Computed values

PET-OMAD-S+D3(BJ) (machine-learned potential) run on Hg2SiS4 in I-42m, (100) slab, 8.7 Å thick layer finished: surface formation energy = 0.47 J/m2
r2SCAN+rVV10 run on BiNbO4 in I41/a, (101) surface, 9.6 Å film finished: surface formation energy = 0.69 J/m2
HSE run on Ba2ZrTiO6 in Fm-3m, La substituting for Zr, 1 in 4 (remark: doubtful: it includes the strain energy of another functional's geometry) finished: energy of substitution = 5.20 eV
GGA-PBEsol run on HfZrTaSi6 in P2, neutral Zr-site vacancy (VZr), 36-atom host supercell, chemical potentials taken from the elemental phases finished: energy of formation = 4.53 eV
GGA-PBEsol run on Y6In2N in Fm-3m finished: electronic density of states near the Fermi level (within about 0.2 eV) = 0.692 states/eV per atom, G_VRH = 44.49 GPa, Young's modulus (Voigt–Reuss–Hill average) = 109.0 GPa, C11 = 115.5 GPa, C12 = 41.17 GPa, C44 = 50.18 GPa
r²SCAN run on Nb2Ge in I4/mcm, Ti on the Nb site (TiNb), 1 in every 16 substituted finished: electronic density of states near the Fermi level (within about 0.4 eV) = 0.676 states/eV per atom
GGA-PBEsol run on Fe4Ni3 in R3m, (11-20) slab, 6.2 Å thick layer finished: magnetization M = 1.84 μB/atom
M06-2X run on AsS2 in P2_1, Mo on the S site (MoS) (site 8 of 8), 1 in every 16 substituted finished: computed largest energy gap near the Fermi level = 3.948 eV, computed E_gap (HOMO-LUMO) = 3.948 eV
PBEsol+DMFT run on D03 Mn3Si, Rh on the Si site (RhSi), 1 in every 8 substituted finished: largest paramagnetic-state d-shell local moment at long times = 2.753 μB, maximum equal-time d-shell moment = 3.097 μB
HSE run on ScTiIrNi in F-43m finished: computed band gap = 0.00 eV
PET-OMat-S (machine-learned potential) run on BaZnGa in P6_3/mmc, (11-20) slab, 6.5 Å thick layer finished: surface formation energy = 0.56 J/m2
r²SCAN run on Sc3AsTe3 in P21/m, neutral As vacancy, 28-atom cell, from the pure elements finished: energy of formation = 3.96 eV
LDA run on Sc3SnO in Pm-3m, neutral O-site vacancy (VO), 35-atom host supercell, chemical potentials taken from the elemental phases (remark: doubtful: it includes the strain energy of another functional's geometry) finished: energy of formation = 6.48 eV
r2SCAN+rVV10 run on MnPtSe4 in C2/m (remark: not the ground state) finished: magnetization M = 0.51 μB/atom
GAM run on ZrTaRu, (110) film, about 11 Å thick finished: electronic density of states near the Fermi level (within about 0.2 eV) = 0.843 states/eV per atom
PET-OMAD-S (machine-learned potential) run on Nb5Si3 in Fmmm, Sb substituting for Si (site 3 of 3), 1 in 12 finished: energy of substitution = 2.30 eV